amorphous InGaZnO4 (cooled at 3 K/ps), O atom (bonded to 3 In; 1.77 Å from the defect) at interstitial H (charge -1; as a hydroxyl; nearest metals Ga at 2.4 Å, In at 2.5 Å, In at 2.8 Å, In at 3.2 Å and Zn at 3.3 Å) by DFT-r2SCAN (remark: not checked against measurements; a learned potential made the glass; it may ionize in a larger cell; metals trap two of the electrons, and in HSE06 such forms are almost never as stable as charge +1; includes a lasting rearrangement of the glass; without the cell's charged background, about 0.2 eV higher per unit of positive charge; with the core hole its sign may differ) -> initial-state O 1s binding-energy shift (relative to its element's mean in the defect-free film) -0.13 eV, initial-state O 1s binding-energy shift (relative to the same atom without the defect) 0.53 eV